DFT results

otherwise H-covered Ge(110), band of the Si-H stretch of SiH2 bonded to C and Ge (2 modes per cell) at the reacting site after the step SiH3CH3(g) → SiH2CH3* + H* (at two bonded surface atoms (bare Ge and bare Ge)), 1.4 nm² cell by rev-vdW-DF2 (remark: the product may have lower forms) -> mean bond distance of the stretching bonds 1.497 Å
TS2 for Si–O bond cleavage in Si(OH)<sub>3</sub>-OSiH<sub>3</sub> (SiO<sub>2</sub> cluster model) by aqueous HF<sub>2</sub>⁻, 4 further explicit waters, etchant at 1 mol/L, associative path; at this point: Si-O breaks and H transfer by B3LYP-D4/C-PCM -> Si–O distance to the leaving group 2.171 Å, absolute value of the imaginary frequency 154 1/cm
fluorosilicate glass (SiOF) with 7% F (modelled as Si36F8O68), reaction Si-F + H2 → Si-H + HF of one molecule with one Si-F bond, at the bond with the lowest transition state found by r2SCAN+rVV10 (remark: barely checked against measurements; the glass is a bond-switching model; probably about 0.2 eV too low, to judge by coupled cluster on molecules) -> activation energy E<sub>a</sub> from the lowest-energy pre-reaction state at the bond 2.58 eV
c-HfO<sub>2</sub> (111) slab in vacuum (Fm-3m, 5 cation layers), with 2 adsorbed H<sub>2</sub>O per face in a 44 Å² surface unit cell by r2SCAN+rVV10 (remark: not checked against measurements; the film left that phase as it relaxed, and what it became depends on the search) -> cation sublattice layer spacing L1–L2 (L1 at the surface, both faces averaged) 3.125 Å, cation sublattice layer spacing L2–L3 (L1 at the surface, both faces averaged) 3.058 Å
bare Ru(0001) surface, (benzene)(1,3-cyclohexadiene)ruthenium adsorbed on a full inhibitor layer of aniline (bound by aniline → C6H6N* + ½ H2; 1.9 per nm²), surface cell area 1.57 nm², p = 10 Pa by transition-state theory on rev-vdW-DF2//r2SCAN+rVV10 (remark: not checked against measurements; with estimated vibrations) -> log10 θ<sub>eq</sub> of the intact molecule at 250 °C, neglecting reactions -6.5
gas-phase dissociation MoCpH(CO)2 → MoH(CO)2 + Cp by B2GP-PLYP-D3(BJ)//ωB97X-D3(BJ) (remark: not checked against measurements; a ground state's spin is unsure) -> bond dissociation energy (BDE) at 0 K 4.55 eV
single Ir adatom on the Ta(110) surface by transition-state theory on r2SCAN+rVV10 (remark: this method missed its lab check on barriers) -> Γ<sub>hop</sub> per path in the easiest direction at 25 °C 0.050 s⁻¹, Γ<sub>hop</sub> per path in the easiest direction at 100 °C 24 s⁻¹, Γ<sub>hop</sub> per path in the easiest direction at 250 °C 28000 s⁻¹, Γ<sub>hop</sub> per path in the easiest direction at 400 °C 1.4e+06 s⁻¹
Ag adatom on free-standing monolayer 2H-WS<sub>2</sub> by HSE06 hybrid DFT (remark: such values missed their lab check) -> (+/0) donor level above the valence band 1.19 eV, (+/0) donor level below the conduction band 1.17 eV, ε(+1/0) − E<sub>vac</sub> -4.92 eV, (0/-) acceptor level above the valence band 2.63 eV, (0/-) acceptor level below the conduction band -0.27 eV, ε(0/-1) − E<sub>vac</sub> -3.48 eV